DFT results

Al₃PAs₂ in I4̄m2 / PET-MAD-S 1.6 (machine-learned potential) / enthalpy of formation -0.65 eV per atom
Pt₂ZrTiS₄Se₄ in C2/m / optB88-vdW / enthalpy of formation -0.88 eV per atom
CSi₅ in C2/m / r²SCAN / enthalpy of formation 0.15 eV per atom
FePtCoNi5 in P4/mmm / HSE06 / enthalpy of formation -0.20 eV per atom
La₂CuAl in Pmm2 / r²SCAN / enthalpy of formation -0.24 eV per atom
In₂SbAlAs₄ in R3m / rev-vdW-DF2 (remark: doubtful: it includes the strain energy of another functional's geometry) / enthalpy of formation -0.04 eV per atom
NiAg₇ in Fm3̄m / MS-B86bl / enthalpy of formation 0.11 eV per atom
RbMgSbBr6 in P312 / r2SCAN-L / enthalpy of formation -1.38 eV per atom
Cu₇Al in P6̄m2 / PBEsol / enthalpy of formation -0.10 eV per atom
V3C2 in R-3c / HSE06 / enthalpy of formation -0.64 eV per atom
Co₃Ag₂Ru₃ in P3m1 / PET-OMat-S (machine-learned potential) (remark: not the ground state) / enthalpy of formation 0.27 eV per atom
LuIn3O4F4 in P1 / r²SCAN / enthalpy of formation -2.73 eV per atom
Na₂CdSnSTe₃ in Cm / optB88-vdW (remark: doubtful: it includes the strain energy of another functional's geometry) / enthalpy of formation -0.58 eV per atom
Ag₂CdSnS₄ in Pm / PET-OMAD-S (machine-learned potential) / enthalpy of formation -0.30 eV per atom; vs expt.: Ag2CdSnS4 (phase not stated): formation enthalpy = -383.3 kJ/mol (298 K)
MoAu2Cu in P4mm / PBEsol / enthalpy of formation 0.12 eV per atom
Nb₄Ge₃Sn in Pm / HSE06 / enthalpy of formation -0.01 eV per atom